* NaLi2GaI4 in I4/mmm, no. 139: PET-OMat-S (machine-learned potential) (remark: doubtful: the cell and its end members may not have kept one structure) energy of mixing from Na3GaI4 and Li3GaI4 in the I4/mmm structure 16.28 meV/atom
* Na2LiGaI4 in I4/mmm, no. 139: DFT (PBEsol) (remark: doubtful: the cell and its end members may not have kept one structure) energy of mixing from Na3GaI4 and Li3GaI4 in the I4/mmm structure 5.129 meV/atom